Simulation summary

| Formula | Symmetry | Case | Functional | Result |
|---|---|---|---|---|
| thallous tungstate | P-3m1 | - | HSE06 | calculated smallest valence-to-conduction band separation at the same k-point 4.24 eV |
| YAB (yttrium aluminium borate) | R32 | element: O, site: O2 | BSE on r2SCAN | energy of the first O K-edge peak below the conduction band minimum (BSE) 2.0 eV; linear dichroism at the O 1s absorption edge 2.49 Mb |
| Cu2BeGeS4 | I-4 | gap: HSE06, wavelength: 589, thickness: 500 | an independent-particle absorption spectrum (r2SCAN, shifted to HSE06's gap) | calculated absorption onset relative to the band gap 0.24 eV; refractive index at 589 nm 2.83; birefringence at a wavelength of 589 nm 0.011 |
| Zr3FeN | Cmcm | (011) surface | r2SCAN | vacuum work function 3.66 eV |